DFT results

When a single Mn adatom at an A step (with a square microfacet) of Au(111) is calculated with transition-state theory on PBEsol with r2SCAN+rVV10's prefactor (remark: the same calculation in r2SCAN+rVV10 missed its lab check on barriers), the rate constant k(25 °C) per path for descent of the step by hopping is 370000 s⁻¹, the rate constant k(100 °C) per path for descent of the step by hopping is 8.5e+06 s⁻¹, the rate constant k(250 °C) per path for descent of the step by hopping is 3.1e+08 s⁻¹ and the rate constant k(400 °C) per path for descent of the step by hopping is 2.2e+09 s⁻¹. When one Zn adatom at the triangular-microfaceted B step of the Ir(111) surface is calculated with transition-state theory on PBEsol with r2SCAN+rVV10's prefactor (remark: the same calculation in r2SCAN+rVV10 missed its lab check on barriers), the rate constant k(25 °C) per path for descent of the step by hopping is 3.7e+08 s⁻¹, the rate constant k(100 °C) per path for descent of the step by hopping is 2.2e+09 s⁻¹, the rate constant k(250 °C) per path for descent of the step by hopping is 1.6e+10 s⁻¹ and the rate constant k(400 °C) per path for descent of the step by hopping is 5e+10 s⁻¹. We ran transition-state theory on PBEsol on a single Ti adatom at an A step (with a square microfacet) of Hf(0001) (remark: the same calculation in r2SCAN+rVV10 missed its lab check on barriers) and found that its rate constant k(25 °C) per path for descent of the step by hopping is 4e-13 s⁻¹, its rate constant k(100 °C) per path for descent of the step by hopping is 3.6e-08 s⁻¹, its rate constant k(250 °C) per path for descent of the step by hopping is 0.016 s⁻¹ and its rate constant k(400 °C) per path for descent of the step by hopping is 21 s⁻¹. When a single Zr adatom at an A step (with a square microfacet) of Ag(111) is calculated with transition-state theory on PBEsol with r2SCAN+rVV10's prefactor (remark: the same calculation in r2SCAN+rVV10 missed its lab check on barriers; the adatom is metastable, as it's lower once it enters or rearranges the surface; functionals disagree on its spin), the rate constant k(25 °C) per path for descent of the step by hopping is 0.00032 s⁻¹, the rate constant k(100 °C) per path for descent of the step by hopping is 0.47 s⁻¹, the rate constant k(250 °C) per path for descent of the step by hopping is 1900 s⁻¹ and the rate constant k(400 °C) per path for descent of the step by hopping is 190000 s⁻¹. When a single Ni adatom at an A step (with a square microfacet) of Rh(111) is calculated with transition-state theory on PBEsol (remark: the same calculation in r2SCAN+rVV10 missed its lab check on barriers), the rate constant k(25 °C) per path for descent of the step by hopping is 1200 s⁻¹, the rate constant k(100 °C) per path for descent of the step by hopping is 88000 s⁻¹, the rate constant k(250 °C) per path for descent of the step by hopping is 1.2e+07 s⁻¹ and the rate constant k(400 °C) per path for descent of the step by hopping is 1.9e+08 s⁻¹. When a single Cr adatom at an A step (with a square microfacet) of Pt(111) is calculated with transition-state theory on r2SCAN+rVV10 with PBEsol's prefactor (remark: this method missed its lab check on barriers; the slab's magnetism may be an artefact), the rate constant k(25 °C) per path for descent of the step by hopping is 120000 s⁻¹, the rate constant k(100 °C) per path for descent of the step by hopping is 3.6e+06 s⁻¹, the rate constant k(250 °C) per path for descent of the step by hopping is 1.7e+08 s⁻¹ and the rate constant k(400 °C) per path for descent of the step by hopping is 1.5e+09 s⁻¹. We ran transition-state theory on PBEsol with r2SCAN+rVV10's prefactor on a single In adatom at a B step (with a triangular microfacet) of Cu(111) (remark: the same calculation in r2SCAN+rVV10 missed its lab check on barriers) and found that its rate constant k(25 °C) per path for descent of the step by hopping is 5e+06 s⁻¹, its rate constant k(100 °C) per path for descent of the step by hopping is 5.6e+07 s⁻¹, its rate constant k(250 °C) per path for descent of the step by hopping is 9e+08 s⁻¹ and its rate constant k(400 °C) per path for descent of the step by hopping is 4.1e+09 s⁻¹. When a single Ag adatom at a close-packed step of fcc Co(100) is calculated with transition-state theory on r2SCAN+rVV10 with RPBE's prefactor (remark: this method missed its lab check on barriers), the rate constant k(25 °C) per path for descent of the step by hopping is 1900 s⁻¹, the rate constant k(100 °C) per path for descent of the step by hopping is 120000 s⁻¹, the rate constant k(250 °C) per path for descent of the step by hopping is 1.4e+07 s⁻¹ and the rate constant k(400 °C) per path for descent of the step by hopping is 1.9e+08 s⁻¹. We ran transition-state theory on PBEsol with r2SCAN+rVV10's prefactor on a single Al adatom at an A step (with a square microfacet) of Re(0001) (remark: the same calculation in r2SCAN+rVV10 missed its lab check on barriers) and found that its rate constant k(25 °C) per path for descent of the step by hopping is 1.1e+06 s⁻¹, its rate constant k(100 °C) per path for descent of the step by hopping is 2.2e+07 s⁻¹, its rate constant k(250 °C) per path for descent of the step by hopping is 6.8e+08 s⁻¹ and its rate constant k(400 °C) per path for descent of the step by hopping is 4.6e+09 s⁻¹. When a single Bi adatom at an A step (with a square microfacet) of Ru(0001) is calculated with transition-state theory on r2SCAN+rVV10 with PBEsol's prefactor (remark: this method missed its lab check on barriers; the slab's magnetism may be an artefact), the rate constant k(25 °C) per path for descent of the step by hopping is 30000 s⁻¹, the rate constant k(100 °C) per path for descent of the step by hopping is 970000 s⁻¹, the rate constant k(250 °C) per path for descent of the step by hopping is 5.1e+07 s⁻¹ and the rate constant k(400 °C) per path for descent of the step by hopping is 4.6e+08 s⁻¹. We ran transition-state theory on RPBE with PBEsol's prefactor on a single Mn adatom at a close-packed step of Ta(110) (remark: the same calculation in r2SCAN+rVV10 missed its lab check on barriers; functionals disagree on its spin) and found that its rate constant k(25 °C) per path for descent of the step by hopping is 0.040 s⁻¹, its rate constant k(100 °C) per path for descent of the step by hopping is 24 s⁻¹, its rate constant k(250 °C) per path for descent of the step by hopping is 35000 s⁻¹ and its rate constant k(400 °C) per path for descent of the step by hopping is 2e+06 s⁻¹.